Calculated properties

Li₅CuN₂ [P6/mmm, no. 191]; DFT (PBE); theoretical minimum direct band gap 0.78 eV
Co3TiSe4 [P-4]; r2SCAN meta-GGA; theoretical minimum direct band gap 0.37 eV
Rb₂Na₃IO₆ [C2/m, no. 12]; HSE06 hybrid DFT; theoretical minimum direct band gap 4.21 eV
Cs₄Au₂(CN)Cl [Cm, no. 8]; HSE06 hybrid DFT; theoretical minimum direct band gap 2.49 eV
Fe2ClF5 [I41md]; r2SCAN+U; theoretical minimum direct band gap 2.78 eV
Zn₃H₂Cl₄ [C2, no. 5]; HSE06 hybrid DFT; theoretical minimum direct band gap 5.65 eV
PbMg₂MoO₆ [Cmcm, no. 63]; r2SCANh; theoretical minimum direct band gap 2.87 eV; theoretical band gap in the presence of spin-orbit coupling 2.85 eV; mass density 5.25 g/cm3; E_compound − E_competing phases 83 meV per atom
Ag₃VS₄ [Pmn2₁, no. 31]; HSE06 hybrid DFT; theoretical minimum direct band gap 1.60 eV
EuH2B2O3 [P21]; r2SCAN meta-GGA; theoretical minimum direct band gap 1.28 eV
PbHgF₃ [I4/mmm, no. 139]; HSE06 hybrid DFT; theoretical minimum direct band gap 3.71 eV
NOCl [Cm, no. 8]; HSE06+D3; theoretical minimum direct band gap 3.33 eV; mass density 1.86 g/cm3; E_compound − E_competing phases 172 meV per atom
NaPdF₃ [Pnma, no. 62]; HSE06 hybrid DFT; theoretical minimum direct band gap 3.84 eV; mass density 4.62 g/cm3; E_compound − E_competing phases 23 meV per atom
TmPO₄ [I4₁/amd, no. 141]; HSE06 hybrid DFT (remark: 4f levels left out); theoretical minimum direct band gap 8.39 eV
Ba₂SbCl [Fm3̄m, no. 225]; HSE06 hybrid DFT; theoretical minimum direct band gap 2.16 eV
Rb₂CrBr₄ [P4/mmm, no. 123]; r2SCAN+U; theoretical minimum direct band gap 2.81 eV
CsTl2Cl3 [P-3m1]; DFT (PBE); theoretical minimum direct band gap 3.43 eV
LuBiO₂I₂ [P4mm, no. 99]; HSE06 hybrid DFT; theoretical minimum direct band gap 3.21 eV
Bi₃O₃(OH)Cl₂ [P1, no. 1]; HSE06 hybrid DFT; theoretical minimum direct band gap 4.09 eV
NaBTeO5 [P-1]; r2SCAN meta-GGA; theoretical minimum direct band gap 2.78 eV
LiSrNb₂O₆F [I4̄m2, no. 119]; HSE06 hybrid DFT; theoretical minimum direct band gap 4.15 eV
Na₂LiBe₃As₃ [R3m, no. 160]; HSE06 hybrid DFT; theoretical minimum direct band gap 1.80 eV
Cs2NaOsO6 [Fmm2]; r2SCAN meta-GGA; theoretical minimum direct band gap 1.48 eV
LiBi2SbO6 [R3]; r2SCANh; theoretical minimum direct band gap 4.53 eV; mass density 8.09 g/cm3; E_compound − E_competing phases 40 meV per atom
NaMnCrF₆ [P4₂nm, no. 102]; r2SCAN+U; theoretical minimum direct band gap 3.36 eV